| Compound | Symmetry | System | Theory | Result |
|---|---|---|---|---|
| Nb3As3I2Br | Cm | - | MACE-MPA-0 (machine-learned potential) | E_form -0.33 eV per atom |
| CuTa | R-3m | neutral interstitial hydrogen, 32-atom cell | PBE | mean density of states in a window of roughly ±0.4 eV centred on EF 0.713 states/eV per atom |